Task: estimate the HSE06 hybrid DFT result for RbBeCl₃ (Cmc2₁) (+0.8% uniaxial strain parallel to [001]).
Answer: calculated band gap 6.7 eV

Q: What does PBEsol+D3(BJ) give for BaLaNO (R3m)?
A: The calculated band gap is 0.9 eV.

Q: What does PBE0 give for ZnIn₂Te₂Se₂ (C2)?
A: The calculated band gap is 2.1 eV.

Q: What does B3PW91 give for Sc₂GaAlN₄ (P2/m) (-1% uniaxial strain parallel to [100])?
A: The calculated band gap is 2.6 eV.

Task: estimate the TASK result for Na₂Li₂CaP₂ (R-3m) (-2.4% uniaxial strain parallel to [1-100]).
Answer: calculated band gap 2.3 eV

Task: estimate the DFT-LDA result for AgAuSn₄ (P4/mmm).
Answer: calculated band gap 0.0 eV

Task: estimate the DD-PBE0 result for Y₂H₂TeSe₃ (Pm).
Answer: calculated band gap 2.2 eV

Task: estimate the GW (G₀W₀@HSE06) result for Cu₂GaAlOSe₃ (P1).
Answer: calculated band gap 1.3 eV

Task: estimate the TASK result for In₃GaSb₄ (R-3m).
Answer: calculated band gap 0.0 eV

Q: What does HSE06 hybrid DFT give for Na2BaSnO4 (I-42m)?
A: The calculated band gap is 4.2 eV.

Q: What does HSE06 hybrid DFT give for Be₃Zn₂Se₂Te₃ (R3m)?
A: The calculated band gap is 2.0 eV.

Task: estimate the r²SCAN+D3(BJ) result for WSTe (R3m).
Answer: calculated band gap 0.4 eV

Task: estimate the HSE06 hybrid DFT result for Ga₃PNSb (Cm).
Answer: calculated band gap 0.0 eV

Task: estimate the HSE06 hybrid DFT result for Ta₂V₃Cu (R-3m).
Answer: calculated band gap 0.0 eV

Task: estimate the GGA-PBEsol result for Fe₅Pt (Cmmm).
Answer: calculated band gap 0.0 eV

Q: What does r2SCAN meta-GGA give for stannite Cu₂HgGeTe₄ (constrained to the Cu₂HgSiTe₄ lattice)?
A: The calculated band gap is 0.0 eV.

Q: What does Hartree-Fock give for Cu2ZnCdV2O8 (C2/m)?
A: The calculated band gap is 11.5 eV.

Q: What does HSE12s give for Sn₅C (P3m1)?
A: The calculated band gap is 0.0 eV.

Task: estimate the WC result for Sc₄HfAg (P4/mmm).
Answer: calculated band gap 0.0 eV

Q: What does SOGGA give for ScAgSn (Imm2) (constrained to the ScAgGa lattice)?
A: The calculated band gap is 0.0 eV.

Q: What does HSE06 hybrid DFT give for MgAl₂TiO₆ (R3) (-2.4% uniaxial strain parallel to [0001])?
A: The calculated band gap is 5.3 eV.

Task: estimate the HSE06 hybrid DFT result for Ag2SnGeBr6 (R3) (-1.5% uniaxial strain along [0001]).
Answer: calculated band gap 3.6 eV

Task: estimate the HSE06 hybrid DFT result for SrPb₂O₂I₂ (C2/m).
Answer: calculated band gap 3.3 eV

Q: What does HSE06 hybrid DFT give for CaAuGe (P6₃/mmc) (constrained to the CaPtGe lattice)?
A: The calculated band gap is 0.0 eV.

Q: What does HSE06 hybrid DFT give for RbK₂LaBr₆ (R3)?
A: The calculated band gap is 5.9 eV.

Task: estimate the rSCAN result for LuScCu₂O₂Te₂ (P4mm) (constrained to the LuScCu₂O₂Se₂ lattice).
Answer: calculated band gap 1.0 eV

Q: What does HSE06 hybrid DFT give for Ti₄GeSi (I422)?
A: The calculated band gap is 0.0 eV.

Task: estimate the r2SCAN meta-GGA result for InSb (+3.6% axial strain along [110] at fixed cross-section).
Answer: calculated band gap 0.0 eV
Experimentally, unstrained InSb (cubic, F-43m) has a band gap of 0.18 eV (300 K).

Task: estimate the WC result for zinc-blende GaAs (F-43m) (+2% biaxial strain in the (110) plane).
Answer: calculated band gap 0.0 eV
In the lab, unstrained GaAs (F-43m) shows a band gap of 1.42 eV (300 K, bulk).

Task: estimate the HSE06 hybrid DFT result for zincblende SiC ((110) in-plane biaxial strain of +1.5%).
Answer: calculated band gap 2.1 eV
In the lab, unstrained SiC (3C, F-43m) shows a band gap of 2.2 eV (298 K).

Task: estimate the r2SCAN meta-GGA result for Mg₂Cd₄SeTe₅ (P3m1).
Answer: calculated band gap 1.1 eV

Q: What does HSE06 hybrid DFT give for V₃NbN₄ (Pmm2) (constrained to the Ta₃NbN₄ lattice)?
A: The calculated band gap is 0.0 eV.